DFT results

1. ordered ZnTe0.5Se0.5 in Pmc21: DFT-PBEsol hole effective mass (harmonic mean over directions) 0.228 m_e, modulus of rigidity (Hill average) 25.40 GPa, Hill-averaged Young's modulus 66.30 GPa, highest Gamma-point phonon wavenumber of the calculated cell 215.1 cm-1, Poisson's ratio (Hill) 0.305, longitudinal sound velocity vl (polycrystalline) 4.029 km s⁻¹
2. ordered NbAs0.5P0.5 in Cm, V_As^0 center (site 2 of 3), 36-atom cell: DFT-PBE average DOS within approximately ±0.4 eV of the Fermi level 0.410 states/eV per atom
3. SnGeBi4Te8 in P-1, P substituting for Te (site 2 of 4), 1 in 16: r²SCAN+rVV10 cell length a 4.316 Å, length of lattice vector b 7.527 Å, c 14.19 Å, average bond length at the dopant site (3 nearest neighbors) 2.725 Å, change in average atomic volume -2.842 %
4. Nb3Te4 in P63/m: DFT-PBE average DOS within approximately ±0.4 eV of the Fermi level 0.449 states/eV per atom
5. WSe2 in P63/mmc, V_Se^0 center, under -3% of biaxial strain in the (0001) plane, 24-atom cell, Se-rich: PET-OMat-S+D3(BJ) (machine-learned potential) formation enthalpy 3.01 eV
6. SiC in P63/mmc, V_C^0 center, 36-atom cell, Si-rich: revPBE (remark: doubtful: it includes the strain energy of another functional's geometry) formation enthalpy 2.12 eV
7. ordered Si1.5Ge0.5N2O in P1: DFT (LDA) mean atomic volume 12.1 Å3/atom
8. Pd6Ge2Si in P-62m: DFT-PBE (remark: without LO-TO splitting) highest phonon wavenumber at q = 0 (without LO–TO splitting) 345 cm-1